Within MACE-MPA-0 (machine-learned potential), Ag1 Cd1 Zn2 in Fm-3m is found to have a second-order elastic constant C11 of 57.38 GPa, a second-order elastic constant C12 of 70.94 GPa and a second-order elastic constant C44 of 27.60 GPa.